Computed values

r2SCAN predicts that Be on Ga's site next to C on O's site in beta-Ga2O3 (C2/m) (charge +3, at a 6-fold site of Ga and a 4-fold site of O, C1 but nearly Cs symmetry) has a mean C–O distance (defect C to 2 O neighbours) of 1.287 Å, a length of the shortest Be–O bond at the defect center of 1.560 Å and a total spin magnetic moment of 0 μ_B.
PBEsol at r²SCAN's lattice gives C on Si's site next to interstitial Li in alpha-quartz SiO2 (P3221) (charge +1, C2 symmetry) a mean C–O distance (defect C to 2 O neighbours) of 1.368 Å.
HSE06 at r²SCAN's lattice predicts that C on O's site next to Si on Zr's site in monoclinic ZrO2 (P21/c) (charge +4, at a 3-fold site of O, C1 symmetry) has a mean C–O distance (defect C to 2 O neighbours) of 1.270 Å and a mean Si–O distance (defect Si to 2 O neighbours) of 1.714 Å.
RPBE at r²SCAN's lattice predicts that C on O's site next to Ti on Hf's site in monoclinic HfO2 (P21/c) (charge +2, at a 3-fold site of O, C1 symmetry) has a mean C–O distance (defect C to 2 O neighbours) of 1.492 Å.